Simulation summary

With DFT-PBEsol, we obtain for Cs2RbScF6 in Fm-3m (remark: without LO-TO splitting) a highest-frequency Γ mode without LO–TO splitting of 506 cm⁻¹.
Calculations on tetragonal GaAg₂BaGe in #107 with DFT-r2SCAN yield a density of states N(E) averaged over approximately E_F ± 0.2 eV of 0.377 states/eV per atom, a Voigt–Reuss–Hill shear modulus of 28.70 GPa, a modulus of elasticity (Hill average) of 74.31 GPa, an elastic stiffness constant C11 of 108.3 GPa, an elastic stiffness constant C12 of 18.65 GPa and an elastic stiffness constant C13 of 50.09 GPa.
With HSE06+D3, we obtain for trigonal SnTiZrSe₆ in #156 (+0.5% strain applied along the [0001] axis) a theoretical E_g of 0.71 eV.
Calculations on orthorhombic ordered Cd₀.₂Zn₀.₈Se₀.₈Te₀.₂ in #44 with DFT-r2SCAN yield a wavenumber of the lowest-lying optical phonon at the Brillouin zone centre (negative if imaginary) of 36.18 cm⁻¹, a directionally averaged lattice thermal conductivity κ_L at 300 K of 6.035 W/m·K and a mean phonon thermal conductivity κ_ph at 300 K, excluding phonon-isotope scattering of 6.226 W/m·K.